Calculated properties

MgCdZn2S4 (R3m) (+1.5% biaxial strain in the (0001) plane, other dimensions held) was studied in TASK, where its theoretical band gap equals 3.22 eV. Within HSE, CaPb2Te3 (Immm) is found to have a theoretical band gap of 1.64 eV. InGa4P4Sb (Imm2) (+2% biaxial strain in the (001) plane, other dimensions held) was studied in GGA-PBEsol, where its theoretical band gap equals 0.00 eV. VRuCoAg (Pmmm) was studied in DFT-LDA, where its theoretical band gap equals 0.00 eV. Pt2Al3 (P-3m1) (-1% uniaxial strain along [11-20]) was studied in HSE12s, where its theoretical band gap equals 0.00 eV. HfZrSi2C4 (P3m1) (+3% biaxial strain in the (0001) plane) was studied in rev-vdW-DF2, where its theoretical band gap equals 1.03 eV. Within HSE, TaAsSe (P4/nmm) (on the lattice of UAsSe) is found to have a theoretical band gap of 0.00 eV. NaCu2VSe4 (P-42m) was studied in PBE0, where its theoretical band gap equals 2.43 eV. CSi5 (P2/c) was studied in optB88-vdW (remark: doubtful: the gap is so narrow that the bands may be crossed or inverted), where its theoretical band gap equals 0.14 eV. Within HSE, Mo2Co (I4/mcm) (-1.5% uniaxial strain along [110]) is found to have a theoretical band gap of 0.00 eV. Co5Ni4 (I4/mmm) (+2.25% shear strain between [001] and [110]) was studied in PBEsol+DMFT, where its theoretical band gap equals 0.00 eV. Experiment gives SiO2 (phase not stated) a band gap of 9.0 eV (indirect). Within DD-r²SCANH, moganite (SiO2) is found to have a theoretical band gap of 10.35 eV.